Computed values

## SrGa2As2 in P2/m
DFT (r2SCAN) results
electronic permittivity by r2SCAN: 11.59

## orthorhombic AlZnTa(100) surface in Amm2
RPBE results
remark: on the Ta side of (100), with the saddle 1.02 eV below the gas
barrier to splitting gaseous CO2 in RPBE: 0.00 eV